Formula & Space group & Method & Mean atomic volume [Å^3/atom] \\
\hline
TaMoAu & P21/m & r2SCAN & 16.9 \\
tetragonal lanthanum manganese cobalt carbide LaMnCoC2 & I-4m2 & r2SCAN & 12.6 \\
Y3NiGa10 & Pmmm & r2SCAN & 18.7 \\
rhombohedral calcium lanthanum titanium oxide CaLa2TiO6 & R-3 & r2SCAN & 13.6 \\